Formula  System  Theory  Remark  min. d(Br–Hf), adsorbate Br to surface Hf [angstrom]  min. d(Si–O), adsorbate Si to surface O [angstrom]  Largest change in bromine-silicon bond length on adsorption [angstrom]
SiBr4 adsorbed on hydroxylated monoclinic HfO2(-111), with 2.3 terminal OH and 2.3 bridging OH per nm²  coverage 0.76 per nm², intact  r2SCAN+rVV10  partly dissociated, with a bond stretched by over 18%; distant slab atoms move, so it may depend on the cell's size; at best metastable, as a reacted form is lower in r2SCAN+rVV10  2.81  1.71  0.430